PBE predicts that a (010) slab of MgCd$_{3}$S$_{2}$Se$_{2}$ (space group No. 8) (film thickness 6.3 Å) has a calculated band gap of 1.97 eV.
PBEsol gives NbWSe2S2 (space group Pm) a calculated band gap of 0.00 eV.